Calculated properties

Compound  Space group  Functional  Computed band gap with spin-orbit coupling [eV]  lab value
CuAu6Al  Cmmm  DFT-r2SCAN  0.00  -
ReZn₃Zr₄  No. 123  DFT-r2SCAN  0.00  -
IrMn₂Si  No. 216  DFT-r2SCAN  0.00  -
Al2O3  C2/m  DFT-HSE06  5.93  Al2O3 (sapphire, R-3c): band gap 9.0 eV (300 K)
LaSb₂Sn  No. 123  r²SCAN+rVV10  0.00  -
AuFe₄  No. 87  DFT-r2SCAN  0.00  -
Bi₂S₆Ta₃  No. 193  DFT-HSE06  0.00  -
Ca5AuSi2  I4/mcm  DFT-r2SCAN  0.00  -
CuHfZn  No. 187  DFT-r2SCAN  0.00  -
MoNaNpO₆  No. 163  DFT-r2SCAN  0.00  -
B₆Gd₂Re₃  No. 15  DFT-r2SCAN  0.00  -
Cu₃Hf₂  No. 139  DFT-r2SCAN  0.00  -
Hf₃Ni₂Zn₉  No. 71  DFT-r2SCAN  0.00  -
Au₄Bi₃In₂  No. 12  r²SCAN+rVV10  0.00  -
Hf₂RhRu  No. 225  DFT-r2SCAN  0.00  -
La₂Sr₃Te₆Y  No. 12  r²SCAN+rVV10  0.00  -
Cu₄MnPt  No. 12  DFT-r2SCAN  0.00  -
Ca₂Ge₇Pt₁₂  No. 147  DFT-r2SCAN  0.00  -
CaIn₂Sb₄Sr₂  No. 12  DFT-HSE06  0.00  -
GaRh₄Sb  No. 63  DFT-r2SCAN  0.00  -
CaFSbTe₂  No. 129  DFT-HSE06  0.00  -
AsBiCa₄N  No. 63  r²SCAN+rVV10  0.00  -
Ba₃Pt₂Sb₃  No. 63  r²SCAN+rVV10  0.00  -
BiSn₂Te  No. 141  r²SCAN+rVV10  0.00  -